Calculated properties

| formula | case | functional | remark | lower limit of log10 of the uptake rate on bare Ge over that on SiO2 (400 °C) | lower limit of log10 of the uptake rate on bare Ge over that on SiO2 (500 °C) | lower limit of log10 of the uptake rate on bare Ge over that on SiO2 (600 °C) | upper limit of log10 of the uptake rate on bare Ge over that on SiO2 (400 °C) | upper limit of log10 of the uptake rate on bare Ge over that on SiO2 (500 °C) | upper limit of log10 of the uptake rate on bare Ge over that on SiO2 (600 °C) |
|---|---|---|---|---|---|---|---|---|---|
| Ge(100) (bare, buckled dimers, p(2×2)) vs. SiO2 (amorphous, 4.1 OH nm⁻²) | initial uptake of SiH3Cl with no inhibitor, precursor at 10 Pa | transition-state theory on r2SCAN+rVV10 (no better than guessing on published processes) | this method missed its lab check on sticking probabilities; first steps on ideal surfaces, not a film's selectivity; one patch of a glass that a learned potential made; the limits are for a further step that takes 1 s or no time; the slab has a lower form; this approach missed its lab check on selectivity | 3.2 | 1.4 | 0.0 | 4.7 | 4.1 | 3.7 |